## Bi2InSbS2Te4, bismuth-site zirconium (Zr_Bi) (site 2 of 2) in a sheet, 1 of 4 replaced
r2SCAN results
remark: doubtful: the run may have ended in a false, metastable or unconverged electronic or spin state
WF: 4.76 eV

## IrPt, (010) film, ~8 Å thick
PBEsol results
WF: 5.66 eV

## Fe2PBr (P4mm), sheet, 2L
PBE+rVV10L results
remark: doubtful
WF: 5.41 eV

## WMoSi4 (C2/m), (100) surface, 11.7 Å film
PBEsol results
WF: 4.49 eV

## W4Mo(0001) surface (R-3m), t_film = 4.5 Å
PBEsol results
WF: 4.04 eV

## AgAl3, (100) film, approximately 10 Å thick, {111} in cubic notation, with tin replacing the outermost aluminum
PBE results
WF: 4.00 eV

## CaMn5S6 (C2/m), (100) surface, 16.6 Å film
PBE results
remark: not the ground state
WF: 4.51 eV

## Ag(001) surface, t_film = 14.2 Å
PBEsol results
WF: 4.44 eV
observed: work function = 4.64 eV (fcc, single crystal, (001) face)

## WMoTe4 (Pmn21), sheet, 2L
optB86b-vdW results
WF: 4.62 eV

## TaNbSn4Se12, sheet
PBE results
WF: 5.25 eV

## CdHgPCl (R3m), sheet, 2 layers
PBE+D3(BJ) results
remark: doubtful: the k-mesh, or the interpolation on it, may be too coarse
WF: 4.26 eV

## TiGeSi(001) surface (C2/c), t_film = 4.4 Å
PW91 results
WF: 3.64 eV

## ZrTi2 (P-6m2), (11-20) surface, 9.4 Å film
PBEsol results
WF: 4.29 eV

## NbWMo(100) surface (Fmm2), t_film = 4.8 Å
PBEsol results
WF: 4.04 eV

## MoTe2, tellurium-site arsenic (As_Te) in a sheet, dopant: As, 12.5%
WC results
remark: doubtful
WF: 4.93 eV

## TaNbAsP(010) surface (Imm2), t_film = 5.1 Å
PBE results
WF: 4.53 eV